DFT results

With r2SCAN+D3(BJ), we obtain for Ti3S2Se4 [P3m1] ((0001) in-plane biaxial strain of -0.5%) a V/N of 21 A^3/atom.